{"formula": "InAlN2", "sg": "P3m1", "xc": "DFT-PBE", "formation energy per atom [eV per atom]": -0.53}
{"formula": "ZnCu3S4", "sg": "P4mm", "xc": "DFT (LDA)", "remark": "doubtful: it includes the strain energy of another functional's geometry", "formation energy per atom [eV per atom]": -0.05}
{"formula": "ilmenite-type ZnSnO3", "sg": "R-3", "xc": "DFT-r2SCAN", "formation energy per atom [eV per atom]": -1.72}
{"formula": "monoclinic PdFe₂", "sg": "C2/m", "xc": "DFT-PBE", "remark": "not the ground state; doubtful: it includes the strain energy of another functional's geometry", "formation energy per atom [eV per atom]": 0.12}
{"formula": "trigonal Co₆Ir", "sg": "P3̄m1", "xc": "DFT-PBE", "remark": "doubtful: it includes the strain energy of another functional's geometry", "formation energy per atom [eV per atom]": 0.07}
{"formula": "tetragonal La₂CoAlO₆", "sg": "P4/mmm", "xc": "DFT-PBEsol", "remark": "doubtful: it includes the strain energy of another functional's geometry", "formation energy per atom [eV per atom]": -2.88}
{"formula": "Mg3Cd3Zn2S8", "sg": "C2/m", "xc": "DFT-r2SCAN", "formation energy per atom [eV per atom]": -1.04}
{"formula": "rhombohedral Li₂Cr₃SeO₈", "sg": "R3̄m", "xc": "DFT-PBEsol", "formation energy per atom [eV per atom]": -1.80}
{"formula": "Re4S3Se4Te", "sg": "Cm", "xc": "PBE+D3(BJ)", "formation energy per atom [eV per atom]": -0.26}
{"formula": "trigonal InGa₅N₆", "sg": "P3m1", "xc": "DFT (LDA)", "formation energy per atom [eV per atom]": -0.68}
{"formula": "Cs2FCl", "sg": "R-3m", "xc": "SCAN", "remark": "doubtful: it includes the strain energy of another functional's geometry", "formation energy per atom [eV per atom]": -2.53}
{"formula": "rhombohedral ScAlSiO", "sg": "R3̄m", "xc": "DFT (LDA)", "formation energy per atom [eV per atom]": -1.58}
{"formula": "rock-salt ZrC", "sg": "Fm3̄m", "xc": "DFT-r2SCAN", "formation energy per atom [eV per atom]": -1.07, "experiment": "formation enthalpy -47 kcal/mol, or -1.02 eV/atom (single crystal, 298.15 K)"}
{"formula": "tetragonal PtPdGe", "sg": "I4̄m2", "xc": "PET-OMat-S (machine-learned potential)", "formation energy per atom [eV per atom]": -0.44}
{"formula": "orthorhombic BaCaV₂O₇", "sg": "Immm", "xc": "PBE+U", "formation energy per atom [eV per atom]": -2.79}
{"formula": "hexagonal InS", "sg": "P6₃/mmc", "xc": "rev-vdW-DF2", "formation energy per atom [eV per atom]": -0.62, "experiment": "InS (Pnnm): formation enthalpy -138.1 kJ/mol (298.15 K)"}